Ru7Al2 (P-3m1) by PBEsol => B$_0$ 265 GPa
ordered Ga$_{0.5}$Al$_{0.5}$Sb (P2$_1$/m, no. 11) by PBEsol => B$_0$ 50 GPa
BaTaNO$_2$ (P4mm, no. 99) by SevenNet-0+D3(BJ) (machine-learned potential) => B$_0$ 152 GPa
YMn2Cd (#160) by PBEsol (remark: doubtful) => B$_0$ 53 GPa
LuCu$_4$In (F-43m, no. 216) by PET-OMat-S (machine-learned potential) => B$_0$ 99 GPa
CaSc$_2$Rh$_3$ (P4/mmm, no. 123) by HSE06 => B$_0$ 112 GPa
PdInNiSn$_2$ (P3m1, no. 156) by HSE06 => B$_0$ 96 GPa
MgZn$_3$Zr$_4$Rh$_4$ (I4mm, no. 107) by PBEsol => B$_0$ 138 GPa
LiBiSSe (R3m, no. 160) by PBEsol => B$_0$ 44 GPa
Pt5Rh (P4/mmm) by PBEsol => B$_0$ 290 GPa
PdAu$_2$Sn$_4$ (R-3m, no. 166) by SevenNet-0 (machine-learned potential) (remark: doubtful: it relaxed to a cell whose proportions differ from the given one's by over 8%) => B$_0$ 64 GPa
ZrTiMoLi (F-43m, no. 216) by PBEsol => B$_0$ 119 GPa
Zr$_3$In (Pmmm, no. 47) by PBEsol => B$_0$ 101 GPa
K$_5$NCl$_2$ (R-3m, no. 166) by PBEsol => B$_0$ 15 GPa
ordered Hf$_{0.5}$Zr$_{1.5}$Pd (P4mm, no. 99) by PET-OMat-S (machine-learned potential) => B$_0$ 119 GPa
AgCuIn4 (P4/mmm) by MACE-MPA-0 (machine-learned potential) => B$_0$ 49 GPa
RbCdAs (P4/nmm, no. 129) by PBEsol => B$_0$ 26 GPa
Mg$_2$YIr$_2$ (I4/mmm, no. 139) by MACE-MPA-0 (machine-learned potential) => B$_0$ 97 GPa
Ba3Sc2O7 (I4/mmm) by PBEsol => B$_0$ 108 GPa
Ti$_4$V$_2$C$_3$ (P31m, no. 157) by SevenNet-l3i5 (machine-learned potential) (remark: doubtful: the cell is unstable against strain in DFT) => B$_0$ 174 GPa
SrIn$_2$H$_2$ (P-3m1, no. 164) by LDA => B$_0$ 45 GPa
MoRu$_3$RhAl$_3$ (Amm2, no. 38) by PBEsol => B$_0$ 242 GPa
ScAl4Sb3P2 (P1) by PET-OMat-S (machine-learned potential) => B$_0$ 55 GPa
LiAgGa$_2$Te$_4$ (I-4, no. 82) by PBEsol => B$_0$ 38 GPa
InGa$_2$Al$_3$P$_6$ (P3m1, no. 156) by PBEsol => B$_0$ 82 GPa
Ir2GaAl (P4/mmm) by PBEsol => B$_0$ 249 GPa
CaPb$_2$Br$_6$ (C2/m, no. 12) by rVV10 => B$_0$ 21 GPa
Al$_4$GaSb$_4$As (Imm2, no. 44) by PET-MAD-S 1.6 (machine-learned potential) => B$_0$ 54 GPa
Sn2Te2SeS (Pm) by PET-OMat-S (machine-learned potential) => B$_0$ 18 GPa
In$_4$AlP$_4$As (Imm2, no. 44) by PBEsol => B$_0$ 68 GPa
ScNbCr$_4$ (F-43m, no. 216) by PBEsol => B$_0$ 205 GPa
LiAlSe2 (lithium aluminum selenide) (P-4m2) by rVV10 => B$_0$ 25 GPa